Computed values

Calculations on Mg5Rh6In (space group #71) with DFT (r2SCAN) yield a shear modulus of 69.6 GPa, a Young's modulus of elasticity of 178 GPa, a lateral contraction ratio ν of 0.28, a ρ of 7.85 g/cm^3, a bulk modulus of 136 GPa and a universal anisotropy index (5G_V/G_R + K_V/K_R − 6) of 0.25. Calculations on TiTaNb4 (space group #12) with DFT (r2SCAN) yield a shear modulus of 27.3 GPa, a Young's modulus of elasticity of 77.5 GPa, a lateral contraction ratio ν of 0.42, a ρ of 9.31 g/cm^3, a bulk modulus of 166 GPa and a universal anisotropy index (5G_V/G_R + K_V/K_R − 6) of 2.1. With DFT (r2SCAN), we obtain for orthorhombic NaClO4 (space group Cmcm) a shear modulus of 12.7 GPa, a Young's modulus of elasticity of 32.8 GPa, a lateral contraction ratio ν of 0.29, a ρ of 2.57 g/cm^3, a bulk modulus of 25.9 GPa and a universal anisotropy index (5G_V/G_R + K_V/K_R − 6) of 3.1. Measurements on it find a density of 2.5 g/cm³ (orthorhombic, single crystal). With r2SCAN+rVV10, we obtain for Ba5SrS6 (space group C2/m) a shear modulus of 27.6 GPa, a Young's modulus of elasticity of 69.4 GPa, a lateral contraction ratio ν of 0.26, a ρ of 4.22 g/cm^3, a bulk modulus of 47.6 GPa and a universal anisotropy index (5G_V/G_R + K_V/K_R − 6) of 0.90. With DFT (r2SCAN), we obtain for La2Ir9B6 (space group P6/mmm) a shear modulus of 133 GPa, a Young's modulus of elasticity of 339 GPa, a lateral contraction ratio ν of 0.27, a ρ of 14.3 g/cm^3, a bulk modulus of 245 GPa and a universal anisotropy index (5G_V/G_R + K_V/K_R − 6) of 0.08. Calculations on RbLuSe2 (space group #166) with r2SCAN+rVV10 yield a shear modulus of 27.8 GPa, a Young's modulus of elasticity of 68.8 GPa, a lateral contraction ratio ν of 0.24, a ρ of 6.02 g/cm^3, a bulk modulus of 43.7 GPa and a universal anisotropy index (5G_V/G_R + K_V/K_R − 6) of 0.68. With DFT (r2SCAN), we obtain for Sc4Sn2C (space group I4/mmm) a shear modulus of 51.9 GPa, a Young's modulus of elasticity of 129 GPa, a lateral contraction ratio ν of 0.24, a ρ of 4.81 g/cm^3, a bulk modulus of 84.4 GPa and a universal anisotropy index (5G_V/G_R + K_V/K_R − 6) of 0.93. With r2SCAN+U, we obtain for Ba4Mn3HfO12 (space group #166) a shear modulus of 69.3 GPa, a Young's modulus of elasticity of 178 GPa, a lateral contraction ratio ν of 0.28, a ρ of 6.75 g/cm^3, a bulk modulus of 135 GPa and a universal anisotropy index (5G_V/G_R + K_V/K_R − 6) of 0.55. With DFT (r2SCAN), we obtain for Cu2PO4 (space group #2) a shear modulus of 38.5 GPa, a Young's modulus of elasticity of 100 GPa, a lateral contraction ratio ν of 0.30, a ρ of 4.53 g/cm^3, a bulk modulus of 75.9 GPa and a universal anisotropy index (5G_V/G_R + K_V/K_R − 6) of 2.0. With DFT (r2SCAN), we obtain for ordered Sr0.4Ca0.6GaSi (space group #187) a shear modulus of 44.3 GPa, a Young's modulus of elasticity of 107 GPa, a lateral contraction ratio ν of 0.20, a ρ of 3.87 g/cm^3, a bulk modulus of 55.5 GPa and a universal anisotropy index (5G_V/G_R + K_V/K_R − 6) of 0.35. Calculations on VCoNiPt (space group Pmmm) with DFT (r2SCAN) yield a shear modulus of 122 GPa, a Young's modulus of elasticity of 307 GPa, a lateral contraction ratio ν of 0.25, a ρ of 12.2 g/cm^3, a bulk modulus of 207 GPa and a universal anisotropy index (5G_V/G_R + K_V/K_R − 6) of 0.56. With DFT (r2SCAN), we obtain for CsNdNb2O7 (space group Pmc21) a shear modulus of 40.6 GPa, a Young's modulus of elasticity of 103 GPa, a lateral contraction ratio ν of 0.27, a ρ of 5.66 g/cm^3, a bulk modulus of 71.3 GPa and a universal anisotropy index (5G_V/G_R + K_V/K_R − 6) of 1.3. With DFT (r2SCAN), we obtain for Mg8Rh2Ir (space group #12) a shear modulus of 34.6 GPa, a Young's modulus of elasticity of 90.4 GPa, a lateral contraction ratio ν of 0.31, a ρ of 5.22 g/cm^3, a bulk modulus of 77.3 GPa and a universal anisotropy index (5G_V/G_R + K_V/K_R − 6) of 2.7. With DFT (r2SCAN), we obtain for Cu2Zn3Al (space group #70) a shear modulus of 36.4 GPa, a Young's modulus of elasticity of 99.1 GPa, a lateral contraction ratio ν of 0.36, a ρ of 7.41 g/cm^3, a bulk modulus of 118 GPa and a universal anisotropy index (5G_V/G_R + K_V/K_R − 6) of 0.62. With DFT (r2SCAN), we obtain for Pt7Ga (space group #225) a shear modulus of 57.8 GPa, a Young's modulus of elasticity of 161 GPa, a lateral contraction ratio ν of 0.39, a ρ of 19.7 g/cm^3, a bulk modulus of 255 GPa and a universal anisotropy index (5G_V/G_R + K_V/K_R − 6) of 0.12. Calculations on LaNi2P4 (space group I4/mmm) with DFT (r2SCAN) yield a shear modulus of 56.3 GPa, a Young's modulus of elasticity of 147 GPa, a lateral contraction ratio ν of 0.31, a ρ of 5.42 g/cm^3, a bulk modulus of 127 GPa and a universal anisotropy index (5G_V/G_R + K_V/K_R − 6) of 0.16.